DFT results

formula & space group & case & method & result \\
\hline
NiCu2Al & P2/m & +0.5% biaxial strain in the (001) plane & GGA-PBE & average DOS within approximately ±0.2 eV of the Fermi level 0.458 states/eV per atom; Fermi velocity averaged over the Fermi surface 5.247 10⁵ m/s; strain energy per atom 0.251 meV/atom \\
Ba2BiVO6 & P4/mmm, tetragonal & - & GGA-PBE & average DOS within approximately ±0.2 eV of the Fermi level 0.189 states/eV per atom; spin polarisation in the vicinity of the Fermi level 55.06 %; maximum local spin moment 0.520 μ_B \\
W2RhCoAl4 & R-3m & at 12 GPa & LAK & average DOS within approximately ±0.2 eV of the Fermi level 0.542 states/eV per atom; spin polarisation in the vicinity of the Fermi level -70.68 %; maximum local spin moment 1.835 μ_B \\
TaWCo3Cu & R3m, rhombohedral & biaxial ε_∥ = +0.5%, (0001) plane & LDA & average DOS within approximately ±0.2 eV of the Fermi level 1.314 states/eV per atom; strain energy per atom 0.946 meV/atom; average of the two in-plane principal stresses (tension taken as positive) 2.605 GPa \\
Lu6AuHg & Pm-3, cubic & - & LAK & average DOS within approximately ±0.2 eV of the Fermi level 0.893 states/eV per atom \\
Cr2AlNbSe6 & R3, rhombohedral & biaxial ε_∥ = +0.75%, (0001) plane & GGA-PBEsol & average DOS within approximately ±0.2 eV of the Fermi level 0.315 states/eV per atom; spin polarisation in the vicinity of the Fermi level -54.93 %; maximum local spin moment 2.676 μ_B; strain energy per atom 0.849 meV/atom; average of the two in-plane principal stresses (tension taken as positive) 0.961 GPa \\
MgCuZn2O4 & Cm, monoclinic & - & GGA-PBE & average DOS within approximately ±0.2 eV of the Fermi level 0.394 states/eV per atom; spin polarisation in the vicinity of the Fermi level -84.62 %; maximum local spin moment 0.586 μ_B \\
TiCoGe & P-62m & - & GGA-PBE & average DOS within approximately ±0.2 eV of the Fermi level 0.805 states/eV per atom; maximum local spin moment 0.001 μ_B \\